[LAK on r2SCAN geometries] Ga2O3 (amorphous), O atom (bonded to 3 Ga; to 2 Ga without the defect; 3.76 Å from the defect) at an O vacancy (charge +2; the missing O was bonded to 3 Ga; nearest metals Ga at 1.9 Å, Ga at 2.4 Å, Ga at 2.7 Å, Ga at 3.0 Å and Ga at 3.2 Å) (remark: such values missed their lab check; a learned potential made the glass): ¹⁷O QCC (C_Q) = 5.70 MHz
[DFT-r2SCAN] amorphous InGaZnO_x (In/Ga/Zn molar ratio 10/1/1), O atom (bonded to 3 In and 1 Zn; to 3 In without the defect; 3.63 Å from the defect) at interstitial H (charge -1; as a hydroxyl; nearest metals In at 2.5 Å, In at 2.7 Å, In at 2.8 Å, Ga at 2.8 Å and Ga at 2.9 Å) (remark: such values missed their lab check; a learned potential made the glass; it may ionize in a larger cell; metals trap two of the electrons, and in HSE06 such forms are almost never as stable as charge +1): ¹⁷O QCC (C_Q) = 3.78 MHz, quadrupole asymmetry parameter η = 0.79